When Co2Pt in Immm is calculated with HSE06 hybrid DFT, the calculated band gap Eg is 0.00 eV. When lead hydroxybromide (Pb(OH)Br) in Pnma is calculated with GW (G0W0@r²SCAN), the calculated band gap Eg is 4.88 eV. We ran r2SCAN meta-GGA on Rb3Mn2H9 in R-3c and found that its calculated band gap Eg is 1.76 eV. When Ac2CuGaO6 in P4/mmm is calculated with HSE06 hybrid DFT, the calculated band gap Eg is 1.95 eV. We ran HSE06 hybrid DFT on Na5CmO5 in C2/m and found that its calculated band gap Eg is 0.59 eV. We ran r²SCAN+rVV10 on La2Cu2I in P-6m2 and found that its calculated band gap Eg is 0.00 eV. We ran HSE06 hybrid DFT on NaSnBrCl2 in P21/m and found that its calculated band gap Eg is 3.32 eV. We ran HSE06 hybrid DFT on CsAu2PSe4 in I222 and found that its calculated band gap Eg is 2.00 eV. When Cs2Zr(PO4)2 in P-3m1 is calculated with HSE06 hybrid DFT, the calculated band gap Eg is 5.99 eV. When CaMnIrGe2 in I-4m2 is calculated with HSE06 hybrid DFT, the calculated band gap Eg is 0.00 eV. When Ba6O5Se in C2/m is calculated with HSE06 hybrid DFT, the calculated band gap Eg is 3.24 eV. We ran r2SCAN meta-GGA on ZrNi3 in R-3m and found that its calculated band gap Eg is 0.00 eV.